Simulation summary

According to r2SCAN+U, MnZrV2O6 in P1 has an electrons per atom (filled shells, Mn 3d) of 5.2, a band centre from the valence band top (filled shells, Mn 3d) of -2.99 eV, an electrons per atom (filled shells, Zr 4d) of 1.8, a band centre from the valence band top (filled shells, Zr 4d) of -5.25 eV, an electrons per atom (filled shells, V 3d) of 3.1 and a band centre from the valence band top (filled shells, V 3d) of -2.52 eV.
According to DFT-r2SCAN, LaZr2Zn9 in No. 166 has an electrons per atom (filled shells, Zn 3d) of 10 and a band centre from the Fermi level (filled shells, Zn 3d) of -7.45 eV.